DFT results

Task: estimate the PBEsol result for Li2ZnCdIn2Se6 (P1) (remark: doubtful).
Answer: low-frequency dielectric constant 10

Task: estimate the PBEsol result for KMgN3O6 (R3).
Answer: bulk modulus B0 35 GPa

Q: What does PBEsol give for K2AgIrCl6 (#164) (+1% uniaxial strain along [1-100])?
A: The V/N is 27 Å3/atom.

Q: What does HSE06 give for ScZn2Ga (#123)?
A: The average DOS within approximately ±0.2 eV of the Fermi level is 0.455 states/eV per atom and the Fermi-surface average of vF is 7.088 10⁵ m/s.

Task: estimate the LDA result for Sr3AlO (#221).
Answer: bulk modulus B0 48 GPa

Task: estimate the PET-OMat-S (machine-learned potential) result for ScZrAu6 (P4/mmm).
Answer: ΔHf -0.4 eV per atom

Q: What does PBEsol give for Cs2SCl6 (#225)?
A: The lowest zone-centre optic mode frequency (negative when imaginary) is 50.70 cm-1, the orientationally averaged electronic relative permittivity εr,∞ is 3.546, the directionally averaged lattice thermal conductivity κL at 300 K is 0.718 W/m-K, the mean phonon thermal conductivity κph at 300 K, excluding phonon-isotope scattering is 0.758 W/m-K, the n_avg (long-wavelength limit, mean over directions) is 1.883 and the ne − no is 0.000.

Task: estimate the r2SCAN result for KNa2P (#160).
Answer: a-axis lattice constant 4.929 Å, c-axis lattice parameter 17.22 Å, theoretical density 1.596 g/cm³ and average nearest-neighbor distance 2.967 Å

Task: estimate the PET-OMat-S+D3(BJ) (machine-learned potential) result for SrAg2GeS3Se (#1).
Answer: Hill shear modulus 18.35 GPa, isotropic Young's modulus in the Voigt–Reuss–Hill (VRH) scheme 48.81 GPa, Poisson's ratio (Voigt–Reuss–Hill average) 0.330, longitudinal wave velocity of the polycrystalline aggregate 3.779 km s⁻¹, polycrystalline transverse sound velocity 1.904 km s⁻¹ and Debye temperature (elastic) 224.8 K

Task: estimate the HISS result for HfMoGe (#62) (+1.5% biaxial strain in the (100) plane).
Answer: average DOS within approximately ±0.4 eV of the Fermi level 0.292 states/eV per atom, E_strained − E_unstrained 7.387 meV atom⁻¹ and average in-plane stress (tensile positive) 4.778 GPa

Task: estimate the GLLB-SC result for Mg3ZnO4 (Pm-3m) (-3% uniaxial strain along [111]).
Answer: theoretical bandgap 4.4 eV

Q: What does r2SCAN give for LaTaN2O (#46)?
A: The V/N is 13 Å3/atom.

Q: What does OFR2 give for HfGa7 (#225)?
A: The V/N is 17 Å3/atom.

Task: estimate the QSGW result for ordered MgSiP1.5Sb0.5 (#5) (on the lattice of Mg2Si2P3As).
Answer: theoretical bandgap 1.6 eV

Q: What does r²SCAN-L give for LiRuF6 (#149) (+2.4% biaxial strain in the (0001) plane)?
A: The magnetization M is 0.4 μ_B/atom.

Task: estimate the LDA result for KInSiGeO6 (#5).
Answer: ΔHf -2.4 eV per atom

Task: estimate the HISS result for NbNi (P4/nmm).
Answer: elastic tensor component C13 168.3 GPa, elastic tensor component C33 337.1 GPa, elastic tensor component C44 103.0 GPa and Poisson's ratio (Voigt–Reuss–Hill average) 0.332

Task: estimate the AM05 result for NaLi2BiCl6 (#146).
Answer: theoretical bandgap 3.9 eV

Task: estimate the HSEsol result for LuBi2O4Cl (#123) (on the lattice of SmBi2O4Cl).
Answer: theoretical Eg (direct) 2.509 eV

Task: estimate the r2SCAN result for BaScPt2Zn (#119).
Answer: V/N 22 Å3/atom

Q: What does HSE12s give for Pb3Ge5 (#25)?
A: The V/N is 29 Å3/atom.

Task: estimate the r2SCAN result for ordered AgBiS1.5Se0.5 (#5).
Answer: theoretical density 7.115 g/cm³, average nearest-neighbor distance 2.682 Å, a-axis lattice constant 13.50 Å, unit-cell parameter b 4.151 Å, c-axis lattice parameter 6.883 Å and β (conventional cell) 101.7 deg

Task: estimate the PBEsol result for PtSe (#131).
Answer: bulk modulus B0 120 GPa

Task: estimate the SevenNet-l3i5 (machine-learned potential) result for RuCu (#38).
Answer: lowest zone-centre optic mode frequency (negative when imaginary) 95.76 cm-1